Computed values

LaMg4Ge3 (P4/mmm, tetragonal) was studied in HSE06, where its formation energy equals -0.47 eV/atom.
Zn2Cd5Se3Te4 (R3m, rhombohedral) (+2.25% shear strain between [1-100] and [11-20]) was studied in Stillinger-Weber (force field), where its E_strain equals 1.170 meV per atom and its σ_shear equals 0.566 GPa.
Within HSE06@PBE, ZrHfO2Se2 (Pmm2, orthorhombic) (at 8 GPa) is found to have a calculated minimum direct band gap of 1.817 eV.
HfWO5 (Pm) (-1% biaxial strain in the (001) plane) was studied in HSE06@PBE, where its calculated energy gap equals 3.22 eV.